First-principles data

Compound; Symmetry; Case; Method; Remark; Result
magnesium gallium telluride (MgGa₂Te₄); #82; -; r²SCAN+rVV10; -; "vibrational free energy at 50 K 24 meV atom⁻¹; vibrational free energy at 100 K 18 meV atom⁻¹; vibrational free energy at 200 K -8 meV atom⁻¹; vibrational free energy at 298 K -45 meV atom⁻¹; vibrational free energy at 600 K -201 meV atom⁻¹; vibrational free energy at 1000 K -468 meV atom⁻¹"
AGGS; #82; temp. 600 K; r2SCAN meta-GGA; -; "single-grain lattice thermal conductivity κl (a axis, 100 nm grain) 0.87 W m-1 K-1; lattice contribution to the thermal conductivity along b within one grain of size 100 nm 0.87 W m-1 K-1; κL along c in a single 100 nm grain 1.0 W m-1 K-1"
Ba2Cu2TeSF2; P4mm; -; r²SCAN + spin-orbit coupling; -; intrinsic S at T = 900 K (DOS scattering model) -723 uV/K
BBO; #161; holes; r²SCAN + spin-orbit coupling; The holes are so heavy that they may hop rather than move in bands, which the calculation assumes; "thermopower S with 1e+18 carriers/cm³ at 900 K 780 uV/K; thermopower S with 1e+19 carriers/cm³ at 900 K 582 uV/K; thermopower S with 1e+20 carriers/cm³ at 900 K 383 uV/K; thermopower S with 1e+21 carriers/cm³ at 900 K 180 uV/K"